[HSE06] O interstitial near the Al2O3/4H-SiC(0001) interface, 0.5 Å into the amorphous Al2O3 from interface 2, the C face, (000-1), of 4H-SiC against Al2O3, bonded to 3 Al at charge 0, bonded to 4 Al at charge -2 (remark: one site in one model; the defect moves or rebonds away from this site): net spin moment of the cell at charge 0 = 0.00 μ_B, minimum bond length at the O atom (O–Al bond), charge state 0 = 1.807 Å, Q(O) from IAO analysis, charge state 0 = -0.92 e
[HSE06] V_O+H near the SiO2/Si0.75Ge0.25(001) interface, with the Si0.75Ge0.25 strained to Si, 0.3 Å into the Si0.75Ge0.25 from interface 1 (remark: one site in one model): net spin moment of the cell at charge +1 = 0.00 μ_B, minimum bond length at the H atom (H–Si bond), charge state +1 = 1.667 Å, Q(H) from IAO analysis, charge state +1 = -0.16 e
[HSE06] Si DB (3 N back-bonds) with Al on the Si site, Si3N4 on polar Al0.25Ga0.75N, near-interface, 1.0 Å into the amorphous Si3N4 from interface 2, the N face, (000-1), of Al0.25Ga0.75N against Si3N4 (remark: one site in one model): net spin moment of the cell at charge 0 = 0.00 μ_B, minimum bond length at the Al atom (Al–N bond), charge state 0 = 1.848 Å, Q(Al) from IAO analysis, charge state 0 = 1.13 e
[r²SCAN+rVV10] one F atom on a free-standing graphene sheet with a 21.8° pentagon–heptagon tilt boundary, at the transition state for passing through (remark: bonds of the sheet break open): total spin magnetic moment = 0.00 μ_B
[HSE06] As dangling bond (backed by two Ga and one In) with added OH near the interface of Al2O3 on In0.5Ga0.5As(110), 1.0 Å into the In0.5Ga0.5As from interface 2, the lower (110) face of In0.5Ga0.5As against Al2O3 (remark: one site in one model; the passivant also bonds to other atoms): net spin moment of the cell at charge 0 = 0.00 μ_B
[HSE06] O interstitial near the SiO2/4H-SiC(1-100) interface, 0.0 Å into the 4H-SiC from interface 2, bonded to 2 Si at charge +1, bonded to 2 Si at charge -2 (remark: one site in one model; the defect moves or rebonds away from this site): net spin moment of the cell at charge +1 = 1 μ_B, minimum bond length at the O atom (O–Si bond), charge state +1 = 1.618 Å, Q(O) from IAO analysis, charge state +1 = -0.89 e, max. Hirshfeld spin per atom (C, q = +1) = 0.21 μ_B
[HSE06] near-interface P_In in the pseudomorphic In0.5Ga0.5As/InP(001) heterostructure, 6.8 Å into the InP from interface 1, at a site bonded to 4 P (remark: one site in one model): net spin moment of the cell at charge 0 = 0.00 μ_B, shortest bond length of the P atom, to P, charge state 0 = 2.278 Å, Q(P) from IAO analysis, charge state 0 = 0.17 e
[HSE06] near-interface H interstitial in Al2O3/Ge(001), 0.2 Å into the Ge from interface 1, the upper (001) face of Ge against Al2O3, bonded to 1 O at charge +1, bonded to 1 Ge at charge -1 (remark: one site in one model; its depth differs with its charge): net spin moment of the cell at charge +1 = 0.00 μ_B, minimum bond length at the H atom (H–O bond), charge state +1 = 0.996 Å, Q(H) from IAO analysis, charge state +1 = 0.38 e